DFT results

Substitutional Te on the As site in Ga₄P₂AsSb (P222₁) (1 in 4) was studied in HSE, where its calculated maximum gap around the Fermi energy equals 1.066 eV and its calculated E_LUMO − E_HOMO equals 0.000 eV. Within TASK, the (010) facet of AlGa₂Mg₃ (Ibam) (14.2 Å film) (remark: doubtful) is found to have a work function Φ of 3.02 eV. A neutral Co-on-Fe antisite in Fe2Co (I4/mmm) (27-atom cell) was studied in r²SCAN, where its DOS near E_F (about ±0.4 eV) equals 0.418 states/eV per atom, its spin polarisation in the vicinity of the Fermi level equals -38.15 %, its net spin magnetization integrated over the cell equals 66.6 Bohr magnetons and its largest atomic spin magnetic moment equals 2.977 Bohr magnetons. Within PET-MAD-S 1.6 (machine-learned potential), SnRaLiNaSe₄ (I-4) is found to have a ΔH_f of -1.30 eV per atom. Within v2-sregTM, the (10-10) facet of Cu₂PdY₃Mg₃ (P-62m) (12.8 Å film) is found to have a DOS near E_F (about ±0.2 eV) of 0.962 states/eV per atom. Within SOGGA, a (110) surface slab of Au₈Pd (about 12 Å thick ({100} on the underlying cubic axes)) is found to have a work function Φ of 5.18 eV. Al substituting for Si (site 1 of 2) in keatite (SiO2) (P43212) (1 in 12) was studied in r²SCAN, where its unit cell dimension a equals 7.540 angstrom, its unit cell dimension c equals 8.701 angstrom, its average distance from the dopant site to its 4 nearest neighbors equals 1.732 angstrom and its change in average atomic volume equals -1.157 %. A (10-11) surface slab of AgPt (about 9 Å thick ({20-21} on the underlying hexagonal axes), with Au for the outermost Ag) was studied in GGA-PBEsol, where its DOS near E_F (about ±0.2 eV) equals 0.855 states/eV per atom.